Calculated properties

## Cu (Fm-3m, #225), pair of substitutional Al and F atoms on the Cu sublattice, 108-site supercell, 4.05 Å apart, on lattice sites 3.57 Å apart, sharing no host neighbours
RPBE on rescaled r²SCAN geometries results
remark: the same calculation in r2SCAN missed its lab check on indium's pairs in Cu and Ag
pair binding energy (positive when binding is favorable): 0.043 eV

## single Na atom on freestanding 1T-TiS₂ monolayer with two S vacancies at nearest sites on opposite faces
HSE06+rVV10 on r²SCAN+rVV10 geometries results
remark: the same calculation in r2SCAN+rVV10 missed its lab check; includes a lasting relaxation of the sheet; the empty opening is metastable
E_sheet + E_free atom − E_sheet+atom at the most stable site: 2.91 eV
ETS (through-sheet penetration, free atom = 0): -0.99 eV
energy at the most stable site relative to an adatom on the pristine sheet: -0.13 eV
energy at the top of the pass-through path measured from the adatom state on the pristine monolayer: 1.79 eV